Calculated properties

* Pt4ZrY (F-43m), cell parameters taken from ScZrPt4: PBEsol DOS within ~0.2 eV of EF 0.588 states/eV per atom
* SiSeCl2 (C2/m): PBE (remark: doubtful) DOS within ~0.2 eV of EF 0.157 states/eV per atom
* ZnB4Sn (Pmmm), at 8 GPa: PW91 DOS within ~0.2 eV of EF 0.173 states/eV per atom
* NbVC2 (P-6m2), cell parameters taken from TaNbC2: PBE DOS within ~0.2 eV of EF 0.325 states/eV per atom
* SnNb3 (Pm-3m), +3.6% shear, axes [001] and [110]: WC DOS within ~0.2 eV of EF 0.997 states/eV per atom, total energy per atom referenced to zero strain 6.227 meV atom⁻¹, shear stress 3.056 GPa
* Co3RuGe2Si2 (Cm): r²SCAN DOS within ~0.2 eV of EF 0.559 states/eV per atom
* Bi3Se2S (P-3m1): LDA (remark: doubtful) DOS within ~0.2 eV of EF 0.473 states/eV per atom
* ordered CoSi0.5Ge0.5 (P4/mmm), under uniaxial strain of -1% in the [110] direction: vdW-DF2 DOS within ~0.2 eV of EF 0.704 states/eV per atom, average vF 3.279 10⁵ m/s, spin polarization near EF -45.65 %, maximum local spin moment 0.613 μ_B
* Ni2PdCo2 (R-3m), ε_biax = +2% in the (0001) plane: PBE DOS within ~0.2 eV of EF 1.283 states/eV per atom, spin polarization near EF -75.62 %, maximum local spin moment 1.809 μ_B
* MgAgCu (Imma): LDA DOS within ~0.2 eV of EF 0.391 states/eV per atom
* ordered NiGe0.25Si0.75 (Amm2), +1.5% biaxial (001) strain at constant perpendicular cell length: LDA DOS within ~0.2 eV of EF 0.287 states/eV per atom, total energy per atom referenced to zero strain 6.276 meV atom⁻¹, half-trace of the in-plane stress tensor (compression negative) 5.667 GPa
* GaNi2 (P6_3/mmc): PBE (remark: doubtful) DOS within ~0.2 eV of EF 0.482 states/eV per atom
* WVN2 (Pmm2): AM05 DOS within ~0.2 eV of EF 0.444 states/eV per atom, average vF 4.086 10⁵ m/s
* NiAs-type AlP (P63/mmc): PBE DOS within ~0.2 eV of EF 0.164 states/eV per atom, average vF 5.850 10⁵ m/s, E − EWZ 242.1 meV atom⁻¹
* MgLiH2 (P4/mmm), cell parameters taken from LiZnH2: vdW-DF DOS within ~0.2 eV of EF 0.207 states/eV per atom, average vF 6.492 10⁵ m/s
* PbInAg6 (P4/mmm): LAK DOS within ~0.2 eV of EF 0.315 states/eV per atom
* Rh (Fm-3m): PBEsol DOS within ~0.2 eV of EF 1.272 states/eV per atom, average vF 6.198 10⁵ m/s, Voigt–Reuss–Hill shear modulus 175.0 GPa, modulus of elasticity (Hill average) 438.9 GPa, single-crystal elastic constant C11 471.1 GPa, single-crystal elastic constant C12 209.9 GPa [lab value: shear modulus 153 GPa, Young's modulus 378.54 GPa, C11 413 GPa (single crystal), C12 194 GPa (fcc, 300 K)]
* InCo2Zr2 (P4/mbm), under uniaxial strain of +3% in the [100] direction: PBEsol (remark: doubtful: the k-mesh, or the interpolation on it, may be too coarse) DOS within ~0.2 eV of EF 0.895 states/eV per atom
* RuAl2B6 (R-3m): r²SCAN DOS within ~0.2 eV of EF 0.436 states/eV per atom
* InAl (Pm-3m): PBE DOS within ~0.2 eV of EF 0.463 states/eV per atom, single-crystal elastic constant C11 40.15 GPa, single-crystal elastic constant C12 50.29 GPa, single-crystal elastic constant C44 13.67 GPa
* Sn4PbSi3 (Pmm2), on the lattice of Sn4GeSi3: PBE DOS within ~0.2 eV of EF 0.123 states/eV per atom
* ReMoS4, 2D form: PBEsol DOS within ~0.2 eV of EF 0.563 states/eV per atom
* MoRu (P-6m2), +2.4% biaxial strain in the (0001) plane, other dimensions held: PBEsol DOS within ~0.2 eV of EF 1.020 states/eV per atom, average vF 4.540 10⁵ m/s, total energy per atom referenced to zero strain 34.87 meV atom⁻¹, half-trace of the in-plane stress tensor (compression negative) 14.97 GPa
* Bi2Se3 (R-3m): PBEsol DOS within ~0.2 eV of EF 0.250 states/eV per atom
* Mo4Ta3Ti (Cmm2), ε_biax = +1% in the (010) plane: LDA DOS within ~0.2 eV of EF 0.935 states/eV per atom
* TaHfGe2Si2 (C2): LDA DOS within ~0.2 eV of EF 0.287 states/eV per atom
* simple cubic Bi (Pm-3m), at 1 GPa: r2SCAN+rVV10 DOS within ~0.2 eV of EF 0.516 states/eV per atom, average vF 18.05 10⁵ m/s
* L10 FeCo (P4/mmm), at 7.5 GPa: PBE+D2 DOS within ~0.2 eV of EF 0.677 states/eV per atom, spin polarization near EF -59.32 %, maximum local spin moment 2.761 μ_B [lab value: FeCo (ordered CsCl type, Pm-3m) at ambient pressure: ordered moment 3.05 μB (for Fe, approximate)]
* SnZrSe4, 2D form, under an in-plane biaxial strain of +0.8%: PBEsol DOS within ~0.2 eV of EF 0.203 states/eV per atom
* ZrTi2S3Se3 (P3m1): rev-vdW-DF2 (remark: doubtful) DOS within ~0.2 eV of EF 0.226 states/eV per atom
* TiZrHfN3 (Imm2): PBE DOS within ~0.2 eV of EF 0.398 states/eV per atom
* Co2Pd (P-3m1): PBE DOS within ~0.2 eV of EF 0.827 states/eV per atom, average vF 3.887 10⁵ m/s, spin polarization near EF -59.06 %, maximum local spin moment 1.800 μ_B